DFT results

compound  space group  theory  energy of mixing ΔE_mix (reference states: VB2 and WB2, both in space group P6/mmm) [meV per atom]
VW3B8 (vanadium tungsten boride)  P6/mmm  RPA@r²SCAN  5.711